First-principles data

As1 Ba1 F1 Zn1 (space group P4/nmm, tetragonal), temperature: 300 K by DFT (r2SCAN) → lattice thermal conductivity 4.1 W/mK, isotopically pure κ_ph 4.1 W/mK, lattice thermal conductivity at a grain size of 100 nm 2.9 W/mK, lattice thermal diffusivity α_L 2.2 mm²/s, isochoric volumetric heat capacity 1.84 MJ/(m³ K), C_v-weighted anharmonic phonon linewidth as % of frequency 2.3
RbNbB2O6 (space group Pmn21) by DFT (r2SCAN) → most intense Raman peak 686 cm⁻¹, percentage contribution of the strongest mode to the total integrated Raman intensity 47, scattering efficiency of the strongest Raman line 620 ×10⁻⁹ per cm per sr, total Raman scattering efficiency 1300 ×10⁻⁹ per cm per sr, directionally averaged high-frequency permittivity 3.16
AgCSO3F3 (space group R-3) by r2SCAN+rVV10 → Ag phonon band center 79 cm⁻¹, C phonon band center 962 cm⁻¹, S phonon band center 655 cm⁻¹, O phonon band center 478 cm⁻¹, F phonon band center 373 cm⁻¹
Ge1 Nb1 O6 Sc1 (space group P42nm, tetragonal) by DFT (r2SCAN) → Sc c-axis RMS displacement at 298 K 0.056 Å, rms thermal displacement of Sc atoms normal to the c axis at 298 K 0.075 Å, Ge c-axis RMS displacement at 298 K 0.051 Å, rms thermal displacement of Ge atoms normal to the c axis at 298 K 0.061 Å, Nb c-axis RMS displacement at 298 K 0.050 Å, rms thermal displacement of Nb atoms normal to the c axis at 298 K 0.065 Å
O5 S2 Ti2 Y2 (space group I4/mmm, tetragonal) by DFT (r2SCAN) → average longitudinal optical (LO) phonon energy 71 meV
As1 Sb3 Te6 (space group P21/m, monoclinic), n-type conduction by r2SCAN with spin–orbit coupling (remark: The undoped crystal's own electrons and holes change the coefficient by 10 μV/K or more up to 10¹⁸ per cm³ at 300 K, up to 10¹⁹ at 600 K and up to 10²⁰ at 900 K, and the second set's often at heavier doping and lower temperature too. Those values hang on the gap, and on giving electrons and holes the same relaxation time. r2SCAN usually makes a gap too narrow. HSE06 gives these bands a gap of 0.28 eV) → Seebeck coefficient at 600 K and a carrier concentration of 1e+18 cm⁻³ -109 μV K⁻¹, Seebeck coefficient at 600 K and a carrier concentration of 1e+19 cm⁻³ -131 μV K⁻¹, Seebeck coefficient at 600 K and a carrier concentration of 1e+20 cm⁻³ -116 μV K⁻¹, Seebeck coefficient at 600 K and a carrier concentration of 1e+21 cm⁻³ -40 μV K⁻¹
ordered Ba0.75Ca0.25S (space group Cmmm, orthorhombic) by r2SCAN+rVV10 → rms displacement u_rms of S along [100] at T = 298 K 0.104 Å, root-mean-square displacement of sulfur atoms along b at 298 K 0.106 Å, S c-axis RMS displacement at 298 K 0.105 Å
Ga3 Ge2 Nb1 O14 Sr3 (space group P321, trigonal) by DFT (r2SCAN) → pressure coefficient of the highest-frequency mode 4.8 cm-1/GPa, −d ln ω_max/d ln V 0.58, minimum mode Grüneisen parameter for frequencies at or above 50 cm-1 -1.0, K_0 100 GPa
Cu2 Ga1 Mn1 Te4 (space group I-42m, tetragonal), temperature: 300 K by r2SCAN+rVV10 (remark: metallic, and in good metals electrons carry most of the heat; the lattice part leaves out scattering by electrons, so may be too high) → a-axis lattice thermal conductivity of a single 100 nm grain 3.6 W/mK, lattice thermal conductivity along the b axis within a single 100 nm grain 3.6 W/mK, single-grain lattice thermal conductivity κ_l (c axis, 100 nm grain) 3.5 W/mK
Rb2Bi2(SeO3)3F2 (space group Cm) by DFT (r2SCAN) (remark: signs depend on the cell's orientation) → SHG coefficient d33 3.95 pm/V, SHG coefficient d11 -2.17 pm/V, SHG coefficient d12 2.02 pm/V, SHG coefficient d13 1.61 pm/V, SHG coefficient d32 -1.46 pm/V, SHG coefficient d31 -1.32 pm/V
Cu3 S2 Se2 V1 (space group Cmm2, orthorhombic) by DFT (r2SCAN) → k²_max (thickness-shear mode) 1.3 %, thin-film piezo coefficient e31f (max.) 0.17 C/m², max. energy harvesting FoM 0.4 GPa
RhSb3 (space group Im-3) by r2SCAN with spin–orbit coupling (remark: The undoped crystal's own electrons and holes change the coefficient by 10 μV/K or more up to 10¹⁸ per cm³ at 300 K, up to 10¹⁹ at 600 K and up to 10¹⁹ at 900 K, and the second set's often at heavier doping and lower temperature too. Those values hang on the gap, and on giving electrons and holes the same relaxation time. HSE06 gives these bands a gap of 0.09 eV) → Seebeck coefficient α at 300 K without doping 24 μV K⁻¹, Seebeck coefficient α at 600 K without doping 34 μV K⁻¹, Seebeck coefficient α at 900 K without doping 35 μV K⁻¹
Ca1 Ga2 Mg2 N4 (space group Cm, monoclinic), positive charge carriers (holes) by r2SCAN with spin–orbit coupling → Seebeck coefficient at 600 K and a carrier concentration of 1e+18 cm⁻³ 807 μV K⁻¹, Seebeck coefficient at 600 K and a carrier concentration of 1e+19 cm⁻³ 608 μV K⁻¹, Seebeck coefficient at 600 K and a carrier concentration of 1e+20 cm⁻³ 410 μV K⁻¹, Seebeck coefficient at 600 K and a carrier concentration of 1e+21 cm⁻³ 214 μV K⁻¹
C1 Mg1 N2 (space group R-3m, rhombohedral) by DFT (r2SCAN) → Fröhlich-model mass m* of valence-band holes 1.5 m_0, Fröhlich effective mass for electrons 1.0 m_0
C1 F1 K1 O3 Sr1 (space group P-6m2, hexagonal), positive charge carriers (holes) by r2SCAN with spin–orbit coupling → Seebeck coefficient at 600 K and a carrier concentration of 1e+18 cm⁻³ 722 μV K⁻¹, Seebeck coefficient at 600 K and a carrier concentration of 1e+19 cm⁻³ 524 μV K⁻¹, Seebeck coefficient at 600 K and a carrier concentration of 1e+20 cm⁻³ 326 μV K⁻¹, Seebeck coefficient at 600 K and a carrier concentration of 1e+21 cm⁻³ 130 μV K⁻¹
Al2 Ba3 P4 (space group C2/c, monoclinic), temperature: 300 K by r2SCAN+rVV10 → a-axis lattice thermal conductivity of a single 100 nm grain 1.3 W/mK, lattice thermal conductivity along the b axis within a single 100 nm grain 1.4 W/mK, single-grain lattice thermal conductivity κ_l (c axis, 100 nm grain) 1.2 W/mK